According to r2SCAN, a (110) slab of B2 ruthenium aluminide (10.5-Å-thick slab) (remark: doubtful: it includes the strain energy of another functional's geometry) has an E_surf of 2.43 J/m².